Computed values

formula  case  theory  remark  result
the gas-phase reaction MoOF3 → MoF3 + O  -  RPBE//PBE0-D3(BJ)  not checked against measurements  reaction enthalpy at 298 K 613.5 kJ/mol
TaCl5/Ru(0001), clean surface  coverage 0.99 per nm², intact  r2SCAN+rVV10  -  shortest bond from adsorbate Ta to surface Ru 2.49 Å; shortest bond from adsorbate Cl to surface Ru 2.44 Å; largest change in Ta-Cl bond length on adsorption 0.335 Å